Simulation summary

| crystal | space group | theory | calculated band gap [eV] |
|---|---|---|---|
| Sr3SeTeS | C2/m, monoclinic | evGW@r2SCAN | 3.6 |